{"compound": "Cu(111) (clean surface)", "system": "reaction nPrCOOH → C4H7O2* + H* (by C-H scission; nPrCOOH = butanoic acid), A = 0.88 nm² per cell", "method": "r2SCAN+rVV10", "remark": "this method missed its lab check on barriers", "reaction barrier from the adsorbed state [eV]": 1.31, "saddle-point energy relative to the isolated reactants [eV]": 0.49}
{"compound": "reaction Mo(C6H6)* → Mo* + C6H6* on Mo(110) precovered with 4.5 CN per nm²", "system": "in-plane cell area 1.12 nm²", "method": "r2SCAN+rVV10//rev-vdW-DF2", "remark": "this method puts whole depositions too far uphill; the layer rearranges into a higher form than its reference, and a lower one may exist", "ΔE of reaction with adsorbates at infinite separation [eV]": 0.38}
{"compound": "a-In–Ga–Zn–O with cation ratio In:Ga:Zn = 1:2:1", "system": "O atom (bonded to 1 In, 1 Ga and 2 Zn; 3.37 Å from the defect) at an O vacancy (charge 0; the missing O was bonded to 2 Ga and 1 Zn; nearest metals Ga at 1.5 Å, Ga at 1.6 Å, Zn at 2.1 Å, Zn at 3.4 Å and Ga at 3.5 Å)", "method": "HSE06 on r2SCAN geometries", "remark": "such values missed their lab check; a learned potential made the glass; the sign means little, as η is near 1", "C_Q (e²qQ/h) of ¹⁷O [MHz]": -2.03}
{"compound": "amorphous phase of InGaZnO4 (270 K/ps quench)", "system": "O atom (of a hydroxyl; neighbours In at 2.12 Å (which has 6 O), In at 2.30 Å (6 O), In at 2.41 Å (4 O); H at 1.022 Å; 1.02 Å from the defect) at interstitial H (charge -1; as a hydroxyl; nearest metals Zn at 2.6 Å, In at 2.7 Å, In at 2.7 Å, In at 2.7 Å and In at 2.9 Å)", "method": "LAK on r2SCAN geometries", "remark": "such values missed their lab check; a learned potential made the glass; it may ionize in a larger cell; metals trap two of the electrons, and in HSE06 such forms are almost never as stable as charge +1", "C_Q (e²qQ/h) of ¹⁷O [MHz]": -3.75, "electric field gradient asymmetry parameter": 0.41}
{"compound": "hydroxylated wurtzite ZnO(0001), with 5.6 bridging OH per nm²", "system": "surface O atom (bonded to H and 2 Zn; donating an H bond to O; 0.2 Å above the adsorbate-free surface's top heavy atom) beside reacted EtOH (split into C2H5O (on Zn) and H (on O)), coverage 0.92 per nm²", "method": "r2SCAN ΔSCF on r2SCAN+rVV10 geometries", "remark": "the slab has an unscreened polarization field; the slab's own field lowers the top's lines by roughly 0.2 eV against the substrate's; other products may be lower", "BE(O 1s) relative to E_vac of the surface prior to adsorption (single-line experimental calibration) [eV]": 533.49, "O 1s chemical shift referenced to the substrate's own O 1s line [eV]": 0.22, "initial-state part of BE(O 1s) − BE(substrate O 1s) [eV]": -0.67}
{"compound": "otherwise H-passivated Si(110) surface", "system": "reaction NH3(g) → NH2* + H* (dissociative adsorption) at two top atoms that surface each other across a trough (bare Si and bare Si), A = 1.25 nm² per surface cell", "method": "r2SCAN+rVV10", "remark": "not checked against measurements", "adsorption energy prior to reaction, negative for binding [eV]": -1.61, "energy of reaction, from isolated reactants to product [eV]": -2.48}
{"compound": "the first transition state in the aqueous oxidation of the Si-Si bond of Si(OH)3-SiH3 (a cluster model of silicon) by H2O2 with HF", "system": "3 further explicit waters, etchant at 1 mol/L, its parts already together, multistep oxidation; at this point: Si-O forms and H transfer", "method": "B3LYP-D4/C-PCM", "d(Si–Si) for the bond to the leaving group [Å]": 2.362, "magnitude of the imaginary frequency ν‡ [cm^-1]": 153, "length of the forming Si–O bond [Å]": 2.057, "angle between the incoming and leaving groups at the reaction center [°]": 83}
{"compound": "α-quartz SiO2", "system": "Fe interstitial, total spin moment of 3 μB in the -1 charge state and 2 μB in the -2 charge state, with a metastable structure in the -2 charge state", "method": "HSE06 hybrid DFT", "remark": "one vibration describes it poorly; such barriers missed their lab check, and real ones can be far lower", "height of the crossing point above the initial-state minimum in the configuration coordinate diagram, electron capture at q = -1 [eV]": 0.95}
{"compound": "an isolated pair of neutral Rb and Hg atoms", "system": "lowest electronic state found, relative to the separate atoms", "method": "scalar-relativistic Hartree-Fock", "remark": "not checked against measurements", "interaction energy at a separation of 2.4 Å [eV]": 3.007, "interaction energy at a separation of 2.6 Å [eV]": 1.836, "interaction energy at a separation of 2.8 Å [eV]": 1.126, "interaction energy at a separation of 3 Å [eV]": 0.694, "interaction energy at a separation of 3.25 Å [eV]": 0.383, "interaction energy at a separation of 3.5 Å [eV]": 0.217}
{"compound": "CH3CN* dissociation to CH2CN* + H* on the NiSi(111) surface exposing both Ni and Si", "method": "harmonic transition-state theory on rev-vdW-DF2", "remark": "this method missed its lab check on barriers", "200 °C forward rate constant, log10(k/s⁻¹)": 2.6, "300 °C forward rate constant, log10(k/s⁻¹)": 4.4, "400 °C forward rate constant, log10(k/s⁻¹)": 5.7, "base-10 logarithm of the per-site reverse rate constant in s⁻¹ at 300 °C and unit coverages": 2.9, "log10 of the probability of reaction per surface impingement from the gas at 300 °C": 0.0}
{"compound": "Ru(0001) (clean surface)", "system": "reaction AlMe3 → AlMe2* + Me* (AlMe3 = trimethylaluminium) at a full inhibitor layer of butanethiol (bound by BuSH → C4H9S* + ½ H2; 5.7 per nm²), 1.57 nm² slab cell, gas phase at 10 Pa", "method": "transition-state theory on rev-vdW-DF2//r2SCAN+rVV10", "remark": "not checked against measurements; from a constrained structure, not a true saddle; the inhibitors move aside, over an unknown barrier; the product can fall back, so it assumes a further step that takes 1 s; the top may be a constrained point on the way into the layer; with estimated vibrations", "log10 of the net rate per site in s⁻¹ at 150 °C, ignoring competing reactions": -21.2, "log10 of the net rate per site in s⁻¹ at 250 °C, ignoring competing reactions": -18.2, "log10 of the net rate per site in s⁻¹ at 350 °C, ignoring competing reactions": -17.5}
{"compound": "TaC", "space_group": "Fm-3m", "system": "vacancy-assisted Mo migration, substitutional on the Ta site, paired with V_Ta", "method": "HSE06 on r2SCAN geometries", "remark": "not checked against measurements; a lower path may be missing; a hybrid on so coarse a k-mesh is unreliable in a metal; activation energies built on it missed their lab check", "barrier to long-range 3D migration [eV]": 5.17}